Computed values

We ran HSE06 hybrid DFT on substitutional Bi on the Ga site (Bi_Ga) in NaCl-type GaTe (1 out of 27) (remark: doubtful) and found that its substitution energy is 0.57 eV. When a neutral O interstitial (O_i) in orthorhombic Mg1 O3 Sn2 in Pmmn (24-atom host supercell) is calculated with HSE06+D3(BJ), the calculated widest gap near the Fermi level is 2.085 eV and the calculated gap between filled and empty levels is 2.085 eV. When substitutional P on the S site (P_S) in tetragonal Ga2 S2 Te1 in I4_1md (1 out of 12) is calculated with r2SCAN meta-GGA, the lattice constant a is 7.126 Å, the lattice constant c is 10.31 Å, the mean distance from the doped site to its 3 nearest neighbours is 2.335 Å and the change in volume per atom is 0.357 %. We ran HISS on a (010)-oriented surface of monoclinic As1 Ba2 N1 Zn1 in P2_1/m (8.3 Å thick film) and found that its calculated band gap is 1.53 eV. When a neutral Au-on-Ag antisite defect (Au_Ag) in trigonal Ag1 Au1 in P-3m1 (36-atom host supercell) is calculated with r2SCAN meta-GGA, the mean outward shift of the defect site's first shell of neighbours is 0.005 Å and the largest shift of a host atom is 0.010 Å. When a sheet of monoclinic I3 Nb1 Te1 in P2/c (layer count 1) is calculated with rev-vdW-DF2 (remark: doubtful), the hole mass (harmonic mean over directions) is 0.775 m_e. When a (100)-oriented surface of orthorhombic Al3 As3 Ga2 Sb2 in Imm2 (6.2 Å thick film) is calculated with PET-OMAD-S (machine-learned potential), the surface energy is 0.66 J/m². We ran HSE06 hybrid DFT on tetragonal Hf1 In3 Pd4 in I4/mmm (remark: doubtful: it includes the strain energy of another functional's geometry) and found that its energy of formation is -0.80 eV per atom.